DFT results

Tl3CeSc2S6 in C2/m; r2SCAN+rVV10; magnetic moment per atom 0.08 μB/atom
Mg2GaCr3S8 in R-3m; r2SCAN meta-GGA; magnetic moment per atom 0.00 μB/atom
YScNpO6 in P-31c; r2SCAN+U; magnetic moment per atom 0.11 μB/atom
Co2NiPd6 in C2/m; r2SCAN meta-GGA; magnetic moment per atom 0.79 μB/atom
NiAuO2 in P63/mmc; r2SCAN+U; magnetic moment per atom 0.28 μB/atom
Ba2SrNpO6 in P21/c; r2SCAN meta-GGA; magnetic moment per atom 0.00 μB/atom
HfCr6P4 in P-6m2; r2SCAN meta-GGA; magnetic moment per atom 0.06 μB/atom
VFeNiPt in I-4m2; r2SCAN meta-GGA; magnetic moment per atom 0.38 μB/atom
ZrTi2Sb in Cmcm; r2SCAN meta-GGA; magnetic moment per atom 0.00 μB/atom
FeRhIr in I4mm; r2SCAN meta-GGA; magnetic moment per atom 0.00 μB/atom
CuNiPtO4 in Imma; r2SCAN+U; magnetic moment per atom 0.00 μB/atom
Rb6ZrF12 in R-3; r2SCAN meta-GGA; magnetic moment per atom 0.11 μB/atom
low-temperature phase MnBi; r2SCAN meta-GGA; magnetic moment per atom 1.98 μB/atom; vs measured: saturation moment per atom 1.92 μB (NiAs type, low-temperature phase)
Mg2ZnNpO6 in R3; r2SCAN meta-GGA; magnetic moment per atom 0.10 μB/atom
NiPd12Zn3 in P4/mmm; r2SCAN meta-GGA; magnetic moment per atom 0.14 μB/atom
HfFe4Zn8 in I4/mmm; r2SCAN meta-GGA; magnetic moment per atom 0.00 μB/atom
BaMnSi3O9 in P-6c2; r2SCAN+U; magnetic moment per atom 0.00 μB/atom
Li4MnPtO6 in C2; r2SCAN+U; magnetic moment per atom 0.25 μB/atom
CeGdGa2I2 in P3m1; r2SCAN+rVV10; magnetic moment per atom 0.00 μB/atom
Ba5Gd8Co4O21 in I4/m; r2SCAN+U; magnetic moment per atom 0.00 μB/atom
Nb4CrSi3 in I4/mcm; r2SCAN meta-GGA; magnetic moment per atom 0.00 μB/atom
MnZn in P4/nmm; r2SCAN meta-GGA; magnetic moment per atom 0.00 μB/atom
Cr2Fe in P-1; r2SCAN meta-GGA; magnetic moment per atom 0.00 μB/atom
FePd4Ag in Pmmm; r2SCAN meta-GGA; magnetic moment per atom 0.70 μB/atom